First-principles data

1. CaAg$_2$SnS$_4$ [I-42m, No. 121], neutral silver vacancy defect (Vac$_{Ag}$), 32-atom cell: DFT-HSE06 calculated maximum gap around the Fermi energy 2.155 eV, calculated energy gap between occupied and unoccupied states 0.000 eV
2. perovskite SrIrO$_3$: SevenNet-l3i5 (machine-learned potential) E$_f$ -1.6 eV atom⁻¹
3. Cd3SnSe4 [I-42m], (100) surface, 6.2 Å film: AM05 (remark: doubtful: it includes the strain energy of another functional's geometry) surface energy σ 0.5 J m-2
4. Sn$_7$Si$_5$ [Pm, No. 6]: r²SCAN0 calculated maximum gap around the Fermi energy 1.378 eV, calculated energy gap between occupied and unoccupied states 1.378 eV
5. Ca2LaTaO6 [C2/m]: HISS calculated direct band gap 5.960 eV
6. LaTiPt$_2$Zn [I-4m2, No. 119]: MACE-MPA-0 (machine-learned potential) lowest zone-center optical phonon frequency (negative if imaginary) 73.84 cm^-1
7. Ta$_2$VO$_6$ [C2/m, No. 12], sulfur replacing oxygen (S$_{O}$) (next to 1 Ta), 1 in 24: DFT (LDA) total magnetic moment per cell 12 μB, largest local magnetic moment (spin contribution) 2.712 μB
8. SrFe2PAs [I4mm], Ga substituting for As, 1 in 5: PET-OMat-S (machine-learned potential) ΔE$_{sub}$ 1.2 eV
9. Cd$_3$Zn$_2$S$_2$Te$_3$ [R3m, No. 160]: GAM (remark: doubtful: it includes the strain energy of another functional's geometry) E$_f$ -0.4 eV atom⁻¹
10. RbAgInCl6 [C2]: DFT-PBEsol average DOS within approximately ±0.2 eV of the Fermi level 0.600 states/eV per atom, G$_{Hill}$ 5.61 GPa, Young's modulus E in the Hill approximation 14.92 GPa, VRH Poisson's ratio 0.329, polycrystalline longitudinal sound velocity 2.647 km s⁻¹, polycrystalline transverse sound velocity 1.337 km s⁻¹
11. Sr4Mg3Ag [P4/mmm]: r²SCAN+rVV10 E$_f$ -0.1 eV atom⁻¹
12. IrPTe [Pca2$_1$, No. 29], (010) surface, 18.2 Å film: DFT-HSE06 surface energy σ 0.9 J m-2
13. CuO [I4/m], Ag substituting for Cu, 1 in 16: DFT-HSE06 ΔE$_{sub}$ 0.7 eV
14. Pt$_5$Pd$_7$ [Cm, No. 8]: DFT-r2SCAN lattice parameter a 11.74 angstrom, unit-cell parameter b 3.924 angstrom, length of lattice vector c 8.750 angstrom
15. Ti$_3$SiGe$_5$ [C2, No. 5]: DFT-HSE06 average DOS within approximately ±0.4 eV of the Fermi level 0.334 states/eV per atom, enthalpy of mixing ΔH$_{mix}$ from the P6222 end members TiSi$_2$ and TiGe$_2$ 10.73 meV atom⁻¹
16. V3Mo2Rh [P4/mmm]: SG4 (remark: doubtful: it includes the strain energy of another functional's geometry) E$_f$ -0.2 eV atom⁻¹
17. FeCo$_5$ [P4/mmm, No. 123], (110) surface, 10.4 Å film: PBEsol+DMFT max. long-lived d moment (PM state) 2.678 μB, maximum short-time (τ = 0) d-shell moment 2.849 μB
18. delafossite RhPdO$_2$, (10-10) surface, 3.5 Å film: DFT-r2SCAN mean distance to the closest neighbouring atom 1.925 angstrom, z$_{max}$ − z$_{min}$ of the slab's atomic positions 3.193 angstrom, separation of the closest pair of atoms 1.844 angstrom
19. Zr$_2$WTi$_2$C$_5$ [R-3m, No. 166], phosphorus replacing carbon (P$_{C}$) (next to 6 Ti), 1 in 20: DFT-r2SCAN average DOS within approximately ±0.4 eV of the Fermi level 0.242 states/eV per atom
20. In5GaN4As2 [Cm], neutral Ga interstitial, 24-atom cell: DFT-PBEsol (remark: doubtful: it relaxed to a cell whose proportions differ from the given one's by over 8%) average DOS within approximately ±0.4 eV of the Fermi level 0.128 states/eV per atom
21. Y$_6$C$_3$BrCl$_5$ [Cm, No. 8]: r²SCAN+D3(BJ) calculated energy band gap 1.2 eV
22. MnNi$_3$ [I4/mmm, No. 139], (100) surface, 7.0 Å film: DFT-PBEsol (remark: not the ground state) electron work function 4.7 eV
23. AuIn8 [I4/mmm], (110) surface, 13.9 Å film: DFT-PBEsol mean distance to the closest neighbouring atom 3.150 angstrom, z$_{max}$ − z$_{min}$ of the slab's atomic positions 11.55 angstrom, separation of the closest pair of atoms 3.126 angstrom
24. SiTe [R-3m, No. 166], aluminum replacing silicon (Al$_{Si}$), 1 in 14: SevenNet-l3i5 (machine-learned potential) (remark: doubtful: it includes the strain energy of another functional's geometry) ΔE$_{sub}$ -0.9 eV
25. Sr2Cu3O5 [Cmmm]: optB88-vdW average DOS within approximately ±0.4 eV of the Fermi level 0.272 states/eV per atom
26. Pt$_3$Cu$_4$ [I4/mmm, No. 139], (100) surface, 5.5 Å film: r²SCAN+SOC (remark: doubtful: it includes the strain energy of another functional's geometry) surface energy σ 1.9 J m-2
27. monoclinic Cu2CdGeSSe3 [Cm, No. 8], (010) surface plane, 12.0 Å thick film: DFT-PBEsol E$_{vac}$ − E$_{VBM}$ 5.3 eV
28. CaSbF$_6$ [R-3, No. 148], (10-10) surface, 8.7 Å film: DFT-HSE06 (remark: doubtful: the cells may differ in a second way, such as a distortion that only some of them made, so their differences needn't come from the stated change) average DOS within approximately ±0.2 eV of the Fermi level 0.134 states/eV per atom
29. Hf$_2$SnSe$_6$ [C2/m, No. 12], neutral selenium self-interstitial (Se$_{i}$), 27-atom cell: r²SCAN+D3(BJ) calculated energy gap between occupied and unoccupied states 0.000 eV
30. SnP$_2$ [Pa-3, No. 205]: WC average DOS within approximately ±0.4 eV of the Fermi level 0.246 states/eV per atom
31. MgAu$_4$CuAl$_2$ [R-3m, No. 166], (10-10) surface, 6.4 Å film: DFT-PBEsol (remark: doubtful: the cells may differ in a second way, such as a distortion that only some of them made, so their differences needn't come from the stated change) surface energy σ 1.1 J m-2
32. RbAgS$_3$ [C2/c, No. 15]: DFT-HSE06 average bond length from Rb to its 20 closest atoms 4.088 angstrom